DyIrAl (Pnma, #62) by r2SCAN meta-GGA (remark: 4f moments left out) -> magnetization M 0.00 μB per atom
Tl₂GeS₃ (P1̄, #2) by r2SCAN meta-GGA -> magnetization M 0.00 μB per atom
ZrNi₄In (F4̄3m, #216) by DFT (PBEsol) -> magnetization M 0.00 μB per atom
Tl₂BiTe₃ (Immm, #71) by r2SCAN+rVV10 -> magnetization M 0.00 μB per atom